DFT results

HSE06 run on Cd₄Se₃Te (space group #156), neutral Cd on the Te site (site 1 of 2), pure-element reservoirs, 48-atom supercell (remark: doubtful: it includes the strain energy of another functional's geometry) finished: defect formation energy = 3.5 eV
r²SCAN+D3(BJ) run on GeSi₄O₁₀ (space group #8), O-site S (site 3 of 7), site fraction 1/20 finished: substitution energy = 3.5 eV
PBEsol run on (100) PdZrAs₂ surface (space group #129), d_slab = 7.7 Å finished: work function = 4.6 eV
r2SCAN run on (112̄0) AuAg surface (space group #187), d_slab = 7.1 Å finished: mean distance to the nearest neighbour = 2.787 Å, distance between the film's outermost nuclei = 5.705 Å, shortest distance between two atoms = 2.739 Å
HSE12s run on Fe₄PdNi₇ (space group #2), neutral Pd on the Fe site (next to 3 Fe, 8 Ni and 1 Pd), supercell size: 24 atoms finished: density of states within about 0.4 eV of the Fermi level = 0.243 states/eV per atom, spin polarisation near the Fermi level = -17.64 %, net spin moment of the cell = 36.46 μB, largest spin moment on one atom = 3.446 μB
PBEsol run on Hf₄Ni₇PdSn₄ (space group #215) finished: density of states within about 0.4 eV of the Fermi level = 0.538 states/eV per atom, shear modulus (Hill average) = 52.42 GPa, Young's modulus (Hill average) = 142.6 GPa, highest zone-centre vibration of the computed cell = 202.0 cm⁻¹, energy of mixing from HfPd2Sn and HfNi2Sn in the Fm-3m structure = 11.46 meV/atom, Poisson's ratio (Hill average) = 0.360
MACE-MPA-0 (machine-learned potential) run on Rb₂MnHgCl₆ (space group #148) (remark: not the ground state; without LO-TO splitting) finished: top optical phonon = 252 cm⁻¹
r²SCAN+SOC run on HfZr₃N₂ (space group #164), neutral Hf vacancy, supercell size: 36 atoms finished: density of states within about 0.4 eV of the Fermi level = 0.662 states/eV per atom
PBEsol run on ZrAuAl₂, (001) film, thickness: approx. 13 Å, indexing: ordered cell, substitution: Sn for outermost Al finished: mean distance to the nearest neighbour = 2.675 Å, height between the outermost atoms = 13.07 Å, distance from a replaced site to the nearest atom of the rest of the film = 2.778 Å
PBEsol run on (110) β-Co₂As₂O₇ surface, d_slab = 5.0 Å finished: net moment = 0.5 μB per atom
r2SCAN run on Ba₂LaRuO₆ (space group #148), Ba-site Nb, site fraction 1/8 (remark: not the ground state) finished: net spin moment of the cell = 9 μB, largest spin moment on one atom = 1.530 μB
LDA run on CaCu₂Ge (space group #194), neutral native Cu interstitial, pure-element reservoirs, 32-atom supercell (remark: doubtful: it includes the strain energy of another functional's geometry) finished: defect formation energy = 0.2 eV
PBEsol run on (112̄0) BaGa surface (space group #194), d_slab = 8.4 Å finished: surface energy = 0.6 J/m²
r2SCAN run on SrHfIr2Al (space group I-4m2), (100) surface, 4.2 Å film finished: work function = 3.3 eV
HISS run on MnGa₂O₄ (space group #12) (remark: not the ground state) finished: hole mass (harmonic mean over directions) = 1.254 m_e, largest spin moment on one atom = 4.461 μB [expt.: MnGa2O4 (cubic, Fd-3m): ordered moment = 3.6 μB (for Mn, 4.2 K)]
HISS run on Fe2Co3Ge (space group P-3m1), (10-10) surface, 13.8 Å film finished: work function = 3.7 eV
SOGGA run on (101̄0) AlTiSiN surface (space group #186), d_slab = 12.3 Å (remark: doubtful: it includes the strain energy of another functional's geometry) finished: surface energy = 1.7 J/m²
PBEsol run on Y4RuIr (space group C2/c), Au substituting for Ir, 1 in 4 finished: substitution energy = 0.2 eV
r²SCAN+D3(BJ) run on IrIn₂O₆ (space group #58) finished: density of states within about 0.4 eV of the Fermi level = 0.528 states/eV per atom
HSE06 run on (101) NiCu₄Al₅ surface (space group #123), d_slab = 8.7 Å finished: work function = 4.4 eV
HSE06 run on ScPd6Sn2 (space group P-62m), (10-10) surface, 12.9 Å film finished: density of states within about 0.2 eV of the Fermi level = 0.285 states/eV per atom
HSE06 run on CaCu₃Si₄O₁₂ (space group #204) finished: net moment = 0.1 μB per atom
r2SCAN run on MnCoO₄ (space group #74), Mn-site Fe, site fraction 1/4 (remark: doubtful) finished: substitution energy = 1.7 eV
rev-vdW-DF2 run on CaPd₂GeP (space group #42) finished: density of states within about 0.4 eV of the Fermi level = 0.468 states/eV per atom
r²SCAN+SOC run on In₃Ga₃PAs₅ (space group #8), Ga-site Al (site 2 of 3), site fraction 1/9 (remark: doubtful: it includes the strain energy of another functional's geometry) finished: substitution energy = -0.4 eV
r²SCAN+rVV10 run on (010) Ca₂AlTaO₆ surface (space group #14), d_slab = 5.4 Å finished: electron affinity = 1.5 eV
vdW-DF run on K2BaMnV2O8 (space group P-3m1), neutral V vacancy, 28-atom cell finished: net spin moment of the cell = 5 μB, largest spin moment on one atom = 3.144 μB
HISS run on K₂Li₂SeTe (space group #99), Te-site Sb, site fraction 1/4 finished: calculated widest gap near the Fermi level = 2.115 eV, calculated gap between filled and empty levels = 0.000 eV, net spin moment of the cell = 1 μB, largest spin moment on one atom = 0.433 μB
PET-OMat-S (machine-learned potential) run on (112̄0) ZrNbCGe surface (space group #164), d_slab = 6.5 Å finished: surface energy = 2.1 J/m²
PBEsol run on InAl₅N₄P₂ (space group #8), Al-site Fe (site 3 of 5), site fraction 1/15 finished: lattice constant a = 12.81 Å, lattice constant b = 3.314 Å, lattice constant c = 8.224 Å, mean distance from the doped site to its 4 nearest neighbours = 2.154 Å, change in volume per atom = -0.620 %
r2SCAN run on CaMg₂Au₂ (space group #10), Au-site Ag, site fraction 1/12 finished: substitution energy = 1.0 eV
HSEsol run on SbSeO, S substituting for Sb in a sheet, 1 in 10 (remark: doubtful: the cell isn't fully relaxed) finished: calculated widest gap near the Fermi level = 1.365 eV, calculated gap between filled and empty levels = 1.365 eV, net spin moment of the cell = 1 μB, largest spin moment on one atom = 0.355 μB